{"compound": "SnPb2SeTe2", "space_group": "P-3m1", "system": "(11-20)-oriented surface, 6.6 Å thick", "method": "PBEsol", "vacuum work function [eV]": 4.27}
{"compound": "rocksalt lanthanum monosulfide", "system": "(001)-oriented surface, 8.7 Å thick", "measured": "LaS (phase not stated): work function = 4.15 eV (1700 K, thermionic emission)", "method": "PBEsol", "vacuum work function [eV]": 2.25}